Computed values

Compound  Symmetry  Functional  Result
Ca3CoN3  Cmcm  r²SCAN  electric field gradient V_zz at Co -5.67 ×10²¹ V/m²; electric field gradient asymmetry η at the cobalt nucleus 0.14; magnitude of the Co quadrupole coupling constant 57.6 MHz; highest ν_NQR(Co) 12.3 MHz
Fr2NiVS4  Fddd  r2SCAN+rVV10  T_CW -14 K
Zr3AsN  Cmcm  r²SCAN  reflectance at 450 nm 49 %; reflectance at 550 nm 55 %; reflectance at 633 nm 56 %; reflectance at 650 nm 56 %
TiNi3-type ThPd3  P63/mmc  r²SCAN  electronic density of states at the Fermi level N(E_F) 0.22 per eV per atom
Eu(OH)₂Cl  P2₁/m, No. 11  HSE  calculated minimum direct band gap 2.88 eV
Mg₂PdGa₈  P4/mmm, No. 123  r²SCAN  Pd-4d N(E_F) per eV per Pd atom 0.17; Ga-4s N(E_F) per eV per Ga atom 0.11; Ga-4p N(E_F) per eV per Ga atom 0.28
NiGe2  Pnnm  r²SCAN  distance between the nearest nickel and germanium atoms 2.39 Å
C14 Laves phase TiFe₂  P6₃/mmc, No. 194  r²SCAN  lightness (L*) 83; CIE a* -1; b* 9; chroma (C*_ab) 9
CaY₂Mg₆  P6/mmm, No. 191  r²SCAN  unscreened Drude plasma energy 4.07 eV; smallest principal value of unscreened ħω_p 3.60 eV; lowest plasmon excitation energy 11.15 eV; negative of the ratio of the real to the imaginary part of the permittivity at 633 nm 0.61; solar absorptance α_s (opaque) 32 %; fraction of daylight transmitted by a 10-nm-thick film 36 %
Bi6NpO12  R-3  r2SCAN+U  distance to the convex hull 0.0 meV/atom; crystal density 9.04 g/cm3
Sc₃NbCo₄  I4/mmm, No. 139  r2SCAN+SOC  μ_orb of Co (spins ∥ c) 0.040 μB; Co orbital moment for magnetization along the a axis 0.041 μB
Sr2AgF6  Cmce  HSE  calculated minimum direct band gap 3.84 eV